With PBEsol on rescaled r2SCAN geometries, we obtain for cleavage through a sheet of Si on Cu sites in the (111) plane of Cu [Fm-3m] (4.52 Si per nm² or 1 per 4 primitive cells of the plane, neutral cell, cut between atomic planes 2.06 Å apart) (remark: not checked against measurements) a change in unrelaxed cleavage energy per Si atom with respect to the pristine crystal of -0.42 eV, a maximum traction under rigid separation (estimated at the r2SCAN peak-traction opening) of 22.4 GPa and a relative shift of the maximum traction from the pure-crystal value, estimated at the opening of maximum traction in r2SCAN of -5.6 %.
With harmonic transition-state theory on r2SCAN+rVV10//rev-vdW-DF2, we obtain for the reaction AlHBr* → AlBr* + H* on W(110) (remark: the same calculation in rev-vdW-DF2 missed its lab check on barriers) a log₁₀ of the forward rate constant k$_{f}$ (s⁻¹) at 200 °C of 9.9, a log₁₀ of the forward rate constant k$_{f}$ (s⁻¹) at 300 °C of 10.5, a log₁₀ of the forward rate constant k$_{f}$ (s⁻¹) at 400 °C of 10.9 and a log10 of the reverse reaction rate per site in s⁻¹ at unit coverages and 300 °C of 8.7.
Calculations on V_O in TiN(001)/m-HfO$_{2}$(010)/TiN(001) with 7.5 additional O/nm² (monoclinic HfO$_{2}$ region, 9.2 Å away from the last atomic plane of the electrode at interface 2, bonded to 3×Hf, 9.4×10¹³ cm⁻²) with HSE06 hybrid DFT (remark: one site in one model; not checked against measurements) yield a defect formation energy for electrons exchanged with the electrode Fermi level, with respect to O$_{2}$ molecules of 6.00 eV, an energy of O uptake by the electrode from this site onto an interior N site, the N relocating towards or into the interface (negative when downhill) of 5.42 eV, a scavenging energy for moving this site's O into an existing N vacancy in the electrode (negative = favourable) of 1.25 eV and an O transfer energy from this site to the nearer interface (negative = favourable) of 3.73 eV.
With HSE06 ΔSCF on r2SCAN geometries, we obtain for the $\mathrm{N_{O}}$-$\mathrm{Sn_{Ga}}$ associate in GaInO$_{4}$Zn [P2/m, monoclinic] (Ga and Zn ordered in rows, charge 0, on the O site with 2 Ga at 1.88 to 2.15 Å and 2 Zn at 1.97 Å, atom: Ga with 1 N at 1.88 Å and 3 O at 1.90 to 1.91 Å, 1.9 Å from the defect) (remark: such values missed their lab check, which had only other elements) a ΔE$_{B}$(Ga 2p) relative to the perfect crystal of -0.32 eV.
Calculations on $\mathrm{Ta_{As}}$ in monoclinic As$_{2}$Te$_{3}$ (4i Wyckoff site, 6 Te neighbours, mean distance 2.87 Å) with r2SCAN+rVV10 (remark: this charge state isn't settled) yield a distance between Ta and its nearest neighbor Te in the +2 charge state of 2.63 Å, a displacement of Ta from the lattice site in charge state +2 of 0.06 Å, a distance between Ta and its nearest neighbor As in the 0 charge state of 2.73 Å, a displacement of Ta from the lattice site in charge state 0 of 0.56 Å, a distance between Ta and its nearest neighbor As in the -1 charge state of 2.68 Å and a displacement of Ta from the lattice site in charge state -1 of 0.55 Å.
Calculations on NH$_{3}$ adsorbed on single-layer MoS$_{2}$ without a substrate (adsorbed without dissociation, 0.72/nm²) with r2SCAN+rVV10 yield a min. nonbonded d(N···S), N in adsorbate, S in surface of 3.30 Å and a largest adsorption-induced change in N-H bond length of 0.000 Å.
Calculations on the $\mathrm{C_{Si}}$-$\mathrm{N_{C}}$ associate in 4H-CSi (4H polytype, charge +1, Cs symmetry, atom: the defect's C, with 3 C as neighbours) with r2SCAN meta-GGA yield an ω$_{E}$ (stiffest axis, all other atoms clamped) of 829 cm⁻¹, a ν̃_E (intermediate-stiffness axis, all other atoms fixed) of 823 cm⁻¹ and an Einstein-oscillator wavenumber ν̃_E for one atom vibrating along its axis of smallest force constant in an otherwise rigid lattice of 648 cm⁻¹.
Calculations on a surface Al atom (bonded to 9 Al, and to O of the adsorbate; 0.1 Å above the adsorbate-free surface's top heavy atom; one of 3 alike) beside adsorbed atomic O on bare Al(111) (coverage 0.91 per nm²) with r2SCAN+rVV10 yield a shortest Al–Al bond length of 2.77 Å, a maximum Al–Al bond length of 2.91 Å and an interatomic distance of the Al-O bond (substrate to adsorbate) of 1.84 Å.
With RPBE//rev-vdW-DF2, we obtain for the decomposition of surface-bound BHCl$_{2}$ to surface-bound BCl$_{2}$ and hydrogen adatom on Mo(321) (remark: a reactant or product has no intact minimum) a transition-state energy relative to the adsorbed reactant of 0.36 eV and a transition-state energy relative to the gas-phase reactant of -1.05 eV.
With PBEsol on HSE06 geometries, we obtain for $\mathrm{N_{i}}$ in α-Al$_{2}$O$_{3}$ [R$\bar{3}$c, rhombohedral] (charge +2, spin 1/2, about C1 symmetry, nucleus: Al with 6 O at 1.84 to 2.03 Å, 2.6 Å from the atom with the most spin) (remark: a lower, rearranged state exists; the isotropic part lacks core polarization) a ²⁷Al isotropic hyperfine coupling constant of 22.0 MHz and a ²⁷Al anisotropic hyperfine constant b (A∥ = a + 2b) of 1.92 MHz.
Calculations on MoBr4 adsorbed on Mo/N-terminated β-Mo2N(001) with optB88-vdW//rev-vdW-DF2 (remark: the same calculation in rev-vdW-DF2 missed its lab check on binding energies) yield a harmonic free energy of adsorption at 10 Pa and 200 °C of -4.68 eV, a harmonic free energy of adsorption at 10 Pa and 300 °C of -4.38 eV and a harmonic free energy of adsorption at 10 Pa and 400 °C of -4.08 eV.
Calculations on a Ge atom (in ClGe; bonded to Cl, and to 3 Ir of the surface) of reacted GeCl4 (split into ClGe (on Ir) and 3 × Cl (on Ir)) on O-covered Ir(111) (0.25 ML, fcc sites, 2×2) (adsorbed at an areal density of 0.98/nm²) with r2SCAN+rVV10 (remark: other products may be lower) yield a bond length d(Ge-Cl) of 2.10 Å, a shortest Ge–Ir bond length to the surface of 2.43 Å, a maximum Ge–Ir bond distance to the substrate of 2.44 Å and a height above the topmost non-hydrogen atom of the adsorbate-free surface of 0.7 Å.